According to r2SCAN+rVV10, Na and B co-doped wurtzite ZnO (4.17% and 4.17% of cation sites, respectively) (stress-free, one quasi-random Zn44Na2B2O48 cell) has a mean u parameter of 0.3789.